First-principles data

CoNaN in #63; r²SCAN; volume: 13.3 Å³ per atom